PBEsol + Landauer transport gives the Σ57 (871)[-111] symmetric tilt grain boundary in fcc Rh (remark: the same calculation in r2SCAN missed its lab check; a lower structure may exist) a RA product of 0.249 fΩ m², a mean reflection coefficient for electrons of 36.4 % and a ballistic Landauer conductance per unit area of 1.464 ×10¹⁵ S/m².

rev-vdW-DF2 gives CO adsorbed on Mo(110) precovered with 8.9 C per nm² (1.12 nm² cell) (remark: this method missed its lab check on clean surfaces; the surface itself rearranges; the layer rearranges into a higher form than its reference, and a lower one may exist; the layer has a lower arrangement that the search missed; may include a further rebuilding of the surface) a ΔE_ads (negative for stable adsorption) of -2.35 eV and a change in E_ads with respect to the pristine surface (positive = less strongly bound) of -0.38 eV.

scalar-relativistic r²SCAN gives a neutral Se atom interacting with a neutral Cd atom in vacuum (lowest electronic state found) a highest occupied molecular orbital (HOMO) energy at r = 2.2 Å of -5.43 eV and a highest occupied molecular orbital (HOMO) energy at r = 2.4 Å of -5.25 eV.

RPBE on rescaled PBEsol geometries gives a suspended (110)-oriented film, 0.8 nm in thickness, of CoAl in Pm-3m, no. 221 (4 atomic layers, 300 K, current along [001]) (remark: not checked against measurements) a G_ball/W (ΔEF = -0.2 eV) of 10.0 G₀/nm, a G_ball/W (ΔEF = -0.1 eV) of 9.99 G₀/nm, a G_ball/W (ΔEF = +0.1 eV) of 8.01 G₀/nm and a G_ball/W (ΔEF = +0.2 eV) of 7.71 G₀/nm.

HSE06 ΔSCF on r²SCAN geometries predicts that a Zn atom (with a share of the trapped electrons; neighbours O at 2.06, 2.10 and 2.24 Å; nearest metal Zn at 2.57 Å; 1.67 Å from the defect) at an O vacancy (charge 0; the missing O was bonded to 1 In and 2 Zn; nearest metals Zn at 1.7 Å, Zn at 1.7 Å, In at 2.5 Å, Ga at 3.6 Å and Zn at 3.6 Å) in InGaZnO4 quenched into the amorphous state at 270 K ps⁻¹ (remark: not checked against measurements; a learned potential made the glass) has a Zn 2p binding energy relative to the average for zinc in the defect-free film of -0.07 eV.

r²SCAN+rVV10 gives one Li atom on free-standing monolayer 1T-PtSe2 with one Pt vacancy (where it lands from below) a Li Bader charge of 0.91 e, a m_Hirshfeld(Li) of 0.01 μ_B, a total magnetic moment of 1 μ_B and a distance of closest approach between Li and Pt atoms of 2.61 Å.

RPBE//rev-vdW-DF2 gives an atomic F adlayer on the Si/Ti-terminated C54-TiSi2(131) surface (a < b < c) (1.11 nm² cell) (remark: not checked against measurements) an average formation energy per adsorbate at a coverage of 12.7 nm⁻², relative to gas-phase F2 of -3.51 eV.

HSE06 (partly with r²SCAN force constants) + T-matrix and Boltzmann transport gives a substitutional iron impurity at the carbon site in 4H-SiC in P63mc, no. 186 (4H polytype, quasi-cubic (k) C site, charge +2, 2 unpaired electrons, Fe relaxed off the site, no free-carrier scattering, 1e20 defects/cm³, averaged over directions) (remark: the same calculation in r2SCAN missed its lab check on dopants that give free carriers; the defect's scattering is probably a little low; leaves out scattering by the defect's spin or reorientation; may not be converged in the phonon mesh; from a small supercell, whose images affect the defect strongly) a lattice thermal conductivity at room temperature with a boundary scattering length of 20 nm of 23.0 W/(m K), a lattice thermal conductivity at room temperature with a boundary scattering length of 100 nm of 44.1 W/(m K) and a lattice thermal conductivity at room temperature with a boundary scattering length of 1000 nm of 71.2 W/(m K).

r2SCAN meta-GGA predicts that a neutral vacancy on the tantalum sublattice in TaB2 in P6/mmm, no. 191 (remark: not checked against measurements; the ideal crystal is unstable in this method) has a formation energy referenced to bulk Ta of 0.17 eV.

LAK on r²SCAN geometries predicts that an O atom (bonded to 2 In, 1 Ga and 1 Zn at 1.97 to 2.21 Å) in a-In–Ga–Zn–O with cation ratio In:Ga:Zn = 2:2:1 (defect-free, quenched sample 2) (remark: such values missed their lab check; a learned potential made the glass) has a ¹⁷O quadrupole coupling constant (C_Q) of 1.72 MHz.

rev-vdW-DF2 predicts that atomic P adsorbed on Ni/Si-terminated NiSi(010) (axes b < a < c) has a sum of net atomic Bader charges over the adsorbate of -0.88 e, a work-function difference between the surface with and without the adsorbate, one adsorbate per 1.16 nm² of 0.04 eV and a highest adsorbate normal-mode frequency (harmonic approximation) of 321 1/cm.

PBEsol ΔSCF on r²SCAN+rVV10 geometries gives a C atom (bonded to 2 H, N and C; one of 4 alike) of intact adsorbed SiH2(NEt2)2 on bare α-Al2O3(0001) (coverage 0.73 per nm²) (remark: its lab check passed, but had no case like this; partly dissociated, with a bond stretched by over 18%) a C 1s core-electron binding energy (CEBE) from the adsorbate-free substrate's vacuum level on a scale anchored to one measured line of 290.57 eV.